Calculated properties

Task: estimate the BEEF-vdW result for Sc$_{2}$ZrTiCo$_{4}$ intermetallic (P4/mmm, #123) (+3.6% equibiaxial strain in (100)).
Answer: net moment 0.27 μB per atom

Q: What does optPBE-vdW give for Na$_{2}$VS$_{2}$F (C2/m, #12) (applied [010]–[100] shear of +2.25%)?
A: The net moment is 0.00 μB per atom.

Task: estimate the HSE06 result for Rb2NaFeBr6 (Fm-3m) (on the lattice of Cs2NaFeBr6).
Answer: net moment 0.50 μB per atom

Task: estimate the vdW-DF-cx result for Fe$_{5}$Cd intermetallic (Cmmm, #65).
Answer: net moment 2.00 μB per atom

When CsNiF3 (phase not stated) is measured, the saturation moment per atom is 0.12 μB (4.2 K, not the form ordering near 2.7 K).
Q: What does MGGAC give for hexagonal cesium nickel trifluoride (FM state)?
A: The net moment is 0.40 μB per atom.

Q: What does r²SCAN give for Ti$_{2}$WMoCo$_{8}$ intermetallic (P3m1, #156) (applied [0001]–[1$\bar{1}$00] shear of +1.8%) (remark: doubtful)?
A: The net moment is 0.96 μB per atom.

Task: estimate the LDA result for Fe$_{3}$GaIn$_{2}$ intermetallic (P4/mmm, #123) (remark: doubtful: it relaxed to a cell whose proportions differ from the given one's by over 8%).
Answer: net moment 0.60 μB per atom

Q: What does GGA-PBEsol give for barium copper oxide (Ba$_{4}$CuO$_{5}$) (I4/m, #87) (cell parameters taken from Ca$_{4}$CuO$_{5}$)?
A: The net moment is 0.10 μB per atom.